crystal  space group  case  functional  remark  energy relative to the unstrained structure [meV atom⁻¹]
Hf4CoP  P4/mcc  -2.25% uniaxial strain along [001]  PBEsol  doubtful  5.344